DFT results

## gaseous SiF(OMe)2, name: fluorodimethoxosilicon
ωB97X-D3(BJ) results
Hirshfeld partial charge on silicon: 0.46 e
Hirshfeld partial charge on fluorine: -0.20 e
Hirshfeld partial charge of each methoxide ligand: -0.13 e
Hirshfeld spin population on the Si atom: 0.72
Hirshfeld spin population on the F atom: 0.07
integrated Hirshfeld spin density on each methoxo ligand: 0.1

## gaseous SiF(NH3)⁻, triplet, in loosely held pieces, anion of: amminefluorosilicon
ωB97X-D3(BJ) results
Hirshfeld partial charge on silicon: -0.62 e
Hirshfeld partial charge on fluorine: -0.30 e
Hirshfeld spin population on the Si atom: 1.84
Hirshfeld spin population on the F atom: 0.12

## gaseous SiCl(NMe2)2⁺, singlet, cation of: chlorobis(dimethylamido)silicon
ωB97X-D3(BJ) results
Hirshfeld partial charge on silicon: 0.62 e
Hirshfeld partial charge on chlorine: 0.04 e
Hirshfeld charge per dimethylamido ligand: 0.17 e

## gaseous Si(O)H(OH)⁻, doublet, anion of: hydrido(hydroxo)oxosilicon
ωB97X-D3(BJ) results
Hirshfeld partial charge on silicon: 0.03 e
partial charge (Hirshfeld) of the lone O on central Si: -0.63 e
partial charge (Hirshfeld) of the lone H on central Si: -0.14 e
total Hirshfeld charge on the hydroxido ligand: -0.26 e
Hirshfeld spin population on the Si atom: 0.68
Hirshfeld spin density on the terminal O of the central Si atom: 0.14

## gaseous SiBr(OMe), name: bromo(methoxo)silicon
ωB97X-D3(BJ) results
Hirshfeld partial charge on silicon: 0.29 e
Hirshfeld partial charge on bromine: -0.17 e
q<sub>Hirshfeld</sub>(OMe): -0.12 e

## gaseous SiCl(NH3), name: amminechlorosilicon
ωB97X-D3(BJ) results
Hirshfeld partial charge on silicon: -0.07 e
Hirshfeld partial charge on chlorine: -0.25 e
Hirshfeld fragment charge of the coordinated ammonia molecule: 0.32 e
Hirshfeld spin population on the Si atom: 0.84
Hirshfeld spin population on the Cl atom: 0.10
Hirshfeld ρ<sub>spin</sub>(NH3): 0.07

## gaseous SiMe2(NH2)2⁺, doublet, cation of: diaminodimethylsilane
ωB97X-D3(BJ) results
Hirshfeld partial charge on silicon: 0.53 e
stockholder (Hirshfeld) charge on each methyl ligand: 0.03 e
charge on each amido ligand (Hirshfeld): 0.20 e
Hirshfeld spin population on the Si atom: 0.02
Hirshfeld ρ<sub>s</sub> per Me ligand: 0
Hirshfeld spin population on each NH2 ligand: 0.49

## gaseous SiFClI⁺, singlet, cation of: chlorofluoroiodosilyl radical
ωB97X-D3(BJ) results
Hirshfeld partial charge on silicon: 0.65 e
Hirshfeld partial charge on fluorine: -0.10 e
Hirshfeld partial charge on chlorine: 0.12 e
Hirshfeld partial charge on iodine: 0.33 e

## gaseous SiOF2⁺, doublet, cation of: difluorooxosilicon
ωB97X-D3(BJ) results
Hirshfeld partial charge on silicon: 1.09 e
Hirshfeld partial charge on oxygen: 0.01 e
Hirshfeld charge on each F atom: -0.05 e
Hirshfeld spin population on the Si atom: 0.06
Hirshfeld spin population on the O atom: 0.91
Hirshfeld spin population per F atom: 0.01

## gaseous Si(NMe2)2(OiPr), name: bis(dimethylamido)(isopropoxo)silicon
ωB97X-D3(BJ) results
Hirshfeld partial charge on silicon: 0.34 e
min. Hirshfeld charge, single NMe2 ligand: -0.11 e
highest Hirshfeld charge on an NMe2 ligand: -0.08 e
isopropoxide ligand charge (Hirshfeld): -0.15 e
Hirshfeld spin population on the Si atom: 0.66
minimum Hirshfeld spin population on a single dimethylamido ligand: 0.11

## gaseous SiCl(OH)3⁺, doublet, cation of: chlorotrihydroxysilane
ωB97X-D3(BJ) results
Hirshfeld partial charge on silicon: 0.66 e
Hirshfeld partial charge on chlorine: 0.26 e
lowest Hirshfeld charge on a single hydroxo ligand: -0.02 e
maximum OH ligand charge (Hirshfeld): 0.12 e
Hirshfeld spin population on the Si atom: 0.01
Hirshfeld spin population on the Cl atom: 0.61

## gaseous SiMe3(acac), name: (acetylacetonato)trimethylsilane
ωB97X-D3(BJ) results
Hirshfeld partial charge on silicon: 0.45 e
stockholder (Hirshfeld) charge on each methyl ligand: -0.08 e
sum of Hirshfeld atomic charges over the acetylacetonate ligand: -0.22 e

## gaseous SiCpF, name: (cyclopentadienyl)fluorosilicon
ωB97X-D3(BJ) results
Hirshfeld partial charge on silicon: 0.29 e
net Hirshfeld charge on the C₅H₅ ligand: -0.06 e
Hirshfeld partial charge on fluorine: -0.23 e

## gaseous SiCl3(OMe)⁺, doublet, cation of: trichloro(methoxy)silane
ωB97X-D3(BJ) results
Hirshfeld partial charge on silicon: 0.46 e
minimum Hirshfeld charge on a single Cl atom: 0.02 e
maximum Hirshfeld partial charge among the Cl atoms: 0.04 e
q<sub>Hirshfeld</sub>(OMe): 0.45 e
Hirshfeld spin population on the Si atom: 0.01
lowest integrated spin density on a single Cl atom (Hirshfeld partitioning): 0.00

## gaseous SiCl3(OPh)⁺, doublet, cation of: trichloro(phenoxy)silane
ωB97X-D3(BJ) results
Hirshfeld partial charge on silicon: 0.43 e
minimum Hirshfeld charge on a single Cl atom: -0.03 e
maximum Hirshfeld partial charge among the Cl atoms: -0.01 e
Hirshfeld charge on the phenoxo ligand: 0.64 e
Hirshfeld spin population on the Si atom: 0.01
Hirshfeld spin population per Cl atom: 0.00

## gaseous SiH2F, name: fluorosilyl radical
ωB97X-D3(BJ) results
Hirshfeld partial charge on silicon: 0.33 e
Hirshfeld charge on each H atom: -0.07 e
Hirshfeld partial charge on fluorine: -0.20 e
Hirshfeld spin population on the Si atom: 0.81
Hirshfeld spin population per H atom: 0.06
Hirshfeld spin population on the F atom: 0.07

## gaseous SiCl(OEt)⁻, doublet, anion of: chloro(ethoxo)silicon
ωB97X-D3(BJ) results
Hirshfeld partial charge on silicon: -0.26 e
Hirshfeld partial charge on chlorine: -0.38 e
partial charge of the coordinated ethoxy group in the Hirshfeld scheme: -0.36 e
Hirshfeld spin population on the Si atom: 0.82
Hirshfeld spin population on the Cl atom: 0.07
Hirshfeld spin population of the ethoxide ligand: 0.11

## gaseous Si(allyl)Me3, name: (allyl)trimethylsilane
ωB97X-D3(BJ) results
Hirshfeld partial charge on silicon: 0.39 e
Hirshfeld charge of the allyl group: -0.10 e
stockholder (Hirshfeld) charge on each methyl ligand: -0.09 e

## gaseous Si(CF3), name: (trifluoromethyl)silicon
ωB97X-D3(BJ) results
Hirshfeld partial charge on silicon: 0.21 e
sum of Hirshfeld atomic charges over the CF3 group: -0.21 e
Hirshfeld spin population on the Si atom: 0.90
Hirshfeld spin population on the CF3 ligand: 0.10

## gaseous SiH2(SH), name: dihydrido(sulfanyl)silicon
ωB97X-D3(BJ) results
Hirshfeld partial charge on silicon: 0.19 e
Hirshfeld partial charge of each terminal H ligand at the Si center: -0.06 e
sum of Hirshfeld atomic charges over the SH fragment: -0.06 e
Hirshfeld spin population on the Si atom: 0.74
Hirshfeld spin population of each monatomic H ligand on the central Si: 0.04
Hirshfeld spin population on the sulfanyl ligand: 0.15

## gaseous SiH2(NHtBu), name: (tert-butylamido)dihydridosilicon
ωB97X-D3(BJ) results
Hirshfeld partial charge on silicon: 0.20 e
Hirshfeld partial charge of each terminal H ligand at the Si center: -0.08 e
Hirshfeld charge on the tert-butylamido ligand: -0.03 e
Hirshfeld spin population on the Si atom: 0.70
Hirshfeld spin population of each monatomic H ligand on the central Si: 0.05
Hirshfeld spin population on the tert-butylamido ligand: 0.18

## gaseous SiH3(dmp)⁺, doublet, rearranged, cation of: (3-dimethylaminopropyl)silane
ωB97X-D3(BJ) results
Hirshfeld partial charge on silicon: 0.27 e
Hirshfeld spin population on the Si atom: 0.80

## gaseous SiH3I, name: iodosilane
ωB97X-D3(BJ) results
Hirshfeld partial charge on silicon: 0.27 e
Hirshfeld charge on each H atom: -0.06 e
Hirshfeld partial charge on iodine: -0.09 e

## gaseous SiMe3(OMe), name: methoxytrimethylsilane
ωB97X-D3(BJ) results
Hirshfeld partial charge on silicon: 0.44 e
least positive q<sub>Hirshfeld</sub> on one Me ligand: -0.10 e
highest Hirshfeld charge on any one methyl ligand: -0.08 e
q<sub>Hirshfeld</sub>(OMe): -0.17 e